Simulation summary

formula; system; theory; remark; density of states at the Fermi level in cation plane 13 [per eV per cation]; density of states at the Fermi level in cation plane 14 [per eV per cation]; density of states at the Fermi level in cation plane 15 [per eV per cation]; density of states at the Fermi level in cation plane 16 [per eV per cation]; density of states at the Fermi level in cation plane 17 [per eV per cation]
tetragonal P4mm PbZr0.5Ti0.5O3(001) ferroelectric capacitor with Cu(001) electrodes under short-circuit boundary conditions; 17 cation planes thick, ending in PbO, ordered alloy, fcc Cu strained to fit the film, single domain, planes counted from the interface that the polarization points away from; r2SCAN+rVV10; "not checked against measurements; an interface reacted"; 0.00012; 0.00073; 0.0043; 0.020; 0.17
tetragonal P4mm BaTiO3(001) ferroelectric capacitor with Al(001) electrodes under short-circuit boundary conditions; 17 cation planes thick, ending in BaO, fcc Al strained to fit the film, abrupt single-domain model, planes counted from the interface that the polarization points away from; r2SCAN+rVV10; "not checked against measurements; an electrode reconstructed"; 0.012; 0.77; 0.0087; 0.65; 0.010